Calculated properties

crystal	theory	remark	distance to the nearest Mo atom (at its lowest site) [Å]	height above the clean surface's outermost atom (at its lowest site) [Å]	Bader charge (at its lowest site) [e]	magnitude of its Hirshfeld spin moment (at its lowest site) [μB]
single Re atom adsorbed on the pristine β-Mo<sub>2</sub>N(001) surface	rev-vdW-DF2	the adatom is metastable, as it's lower once it enters or rearranges the surface; functionals disagree on its spin	2.51	1.23	-0.44	0.00
S adatom on Mo(211)	r²SCAN+rVV10	the slab's magnetism may be an artefact	2.42	1.30	-0.94	0.00